Simulation summary

crystal, space group, system, method, remark, result
IrPt, Pm-3m, -, DFT (PBEsol), -, average DOS within approximately ±0.2 eV of the Fermi level 1.513 states/eV per atom; Fermi velocity averaged over the Fermi surface 3.438 10⁵ m/s
fluorite-type platinum dialuminide, Fm-3m, -, DFT (r2SCAN), -, average DOS within approximately ±0.2 eV of the Fermi level 0.377 states/eV per atom; Fermi velocity averaged over the Fermi surface 10.38 10⁵ m/s
TiGeSi, P4/mmm, -, DFT (r2SCAN), -, average DOS within approximately ±0.2 eV of the Fermi level 0.720 states/eV per atom; orientationally averaged unscreened plasma frequency 5.489 eV; in-plane Drude plasma frequency 5.556 eV; c-axis unscreened plasma energy 5.350 eV; orientation-averaged ρλ product 9.350 10⁻¹⁶ Ω m²; basal-plane resistivity scaling figure of merit (ρ_0λ) 9.167 10⁻¹⁶ Ω m²
ordered Ba0.5Ca0.5, Pmmn, on the lattice of BaSr, hybrid DFT (HSE06), -, average DOS within approximately ±0.2 eV of the Fermi level 0.955 states/eV per atom; Fermi velocity averaged over the Fermi surface 2.546 10⁵ m/s
Sc3CuNi2, P4/mmm, -, vdW-DF3-opt2, -, average DOS within approximately ±0.2 eV of the Fermi level 0.690 states/eV per atom
Ba2MgPd, R3m, -, optB88-vdW, -, average DOS within approximately ±0.2 eV of the Fermi level 0.725 states/eV per atom; Fermi velocity averaged over the Fermi surface 3.193 10⁵ m/s; orientationally averaged unscreened plasma frequency 2.367 eV; in-plane Drude plasma frequency 2.285 eV; c-axis unscreened plasma energy 2.523 eV; orientation-averaged ρλ product 43.88 10⁻¹⁶ Ω m²
Al4BiSb3, I4mm, -, vdW-DF-cx, -, average DOS within approximately ±0.2 eV of the Fermi level 0.197 states/eV per atom
GaAl3AsBi3, P3m1, on the lattice of GaAl3AsSb3, hybrid DFT (HSE06), -, average DOS within approximately ±0.2 eV of the Fermi level 0.032 states/eV per atom
FeNi2Se4, C2/m, -, DFT (PBEsol), doubtful: it relaxed to a cell whose proportions differ from the given one's by over 8%, average DOS within approximately ±0.2 eV of the Fermi level 0.765 states/eV per atom; spin polarisation of the electronic states near the Fermi level -20.92 %; maximum spin magnetic moment on a single atom 0.657 Bohr magnetons
SnPtTe4, P2/m, -, DFT (PBEsol), -, "average DOS within approximately ±0.2 eV of the Fermi level 0.374 states/eV per atom; G_H 21.19 GPa; polycrystalline Young's modulus (Hill) 56.79 GPa; ν_VRH 0.340; isotropic aggregate V_P 3.239 km s⁻¹; speed of sound (shear waves, polycrystal) 1.594 km s⁻¹"
MgLaAg2Cu2, P-3m1, on the lattice of MgLaAg2Zn2, DFT (PBEsol), -, average DOS within approximately ±0.2 eV of the Fermi level 0.421 states/eV per atom
Ta2CN, P-3m1, -, DFT (r2SCAN), -, average DOS within approximately ±0.2 eV of the Fermi level 0.434 states/eV per atom
Ni2SnIn, P4/mmm, -, DFT (r2SCAN), -, average DOS within approximately ±0.2 eV of the Fermi level 0.321 states/eV per atom; Fermi velocity averaged over the Fermi surface 7.342 10⁵ m/s
Ag5Al, P4/mmm, at 3 GPa, MS-B86bl, -, average DOS within approximately ±0.2 eV of the Fermi level 0.280 states/eV per atom
NbTiC, Pmmn, -, DFT (PBEsol), -, average DOS within approximately ±0.2 eV of the Fermi level 0.598 states/eV per atom; orientationally averaged unscreened plasma frequency 4.255 eV; orientation-averaged ρλ product 11.18 10⁻¹⁶ Ω m²
Ta2WMo2, I4mm, -, DFT (PBEsol), -, average DOS within approximately ±0.2 eV of the Fermi level 0.504 states/eV per atom; G_H 108.9 GPa; polycrystalline Young's modulus (Hill) 286.9 GPa; elastic tensor component C11 453.9 GPa; elastic tensor component C12 160.5 GPa; elastic tensor component C13 170.3 GPa
Ta3Si, I4/mmm, -, N12, -, average DOS within approximately ±0.2 eV of the Fermi level 0.970 states/eV per atom
LiCu2Ge, Fm-3m, -, MS2, -, average DOS within approximately ±0.2 eV of the Fermi level 0.227 states/eV per atom; Fermi velocity averaged over the Fermi surface 11.01 10⁵ m/s
MoNiAl2, Fm-3m, +2% biaxial strain in the (001) plane, AM05, -, average DOS within approximately ±0.2 eV of the Fermi level 0.889 states/eV per atom; Fermi velocity averaged over the Fermi surface 3.612 10⁵ m/s; average in-plane stress (tensile positive) 3.993 GPa
DyAg3Ga2, P6/mmm, -, hybrid DFT (HSE06), doubtful, average DOS within approximately ±0.2 eV of the Fermi level 0.974 states/eV per atom; spin polarisation of the electronic states near the Fermi level -61.81 %
La2PdCuGe2, P-6m2, +2.4% uniaxial strain along [1-100], hybrid DFT (HSE06), -, average DOS within approximately ±0.2 eV of the Fermi level 0.374 states/eV per atom; strain energy per atom 4.188 meV per atom; tension-positive uniaxial stress 2.563 GPa
Zr3S4Te2, P3m1, -, HSE06+D3(BJ), -, average DOS within approximately ±0.2 eV of the Fermi level 0.159 states/eV per atom
Zr3MoIn2C2, P3m1, -, DFT (r2SCAN), -, average DOS within approximately ±0.2 eV of the Fermi level 0.357 states/eV per atom
Mg6IrRh2, P-3m1, -, BEEF-vdW, -, average DOS within approximately ±0.2 eV of the Fermi level 0.333 states/eV per atom